Calculated properties

Q: What does r²SCAN+rVV10 give for the reaction Ge-H* + SiMe3(NMe2) → Ge-SiMe3* + HNMe2 (ligand exchange on a hydrogen-ended surface) on Ge(111) terminated by one H atom per outermost Ge atom (slab model with a 1.25 nm² lateral cell)?
A: The bond distance of the new Si-Ge bond in the product state is 2.42 angstrom.

Task: estimate the r²SCAN+rVV10 result for the reaction Si2H6(g) → Si2H5* + H* (dissociative adsorption; Si2H5 goes to the Ge atom and H to the Si atom) at the two atoms of one dimer (bare Ge and bare Si) on clean Ge(001)-2×1 (2.56 nm² cell).
Answer: bond distance of the new Si-Ge bond in the product state 2.38 angstrom and bond distance of the new H-Si bond in the product state 1.49 angstrom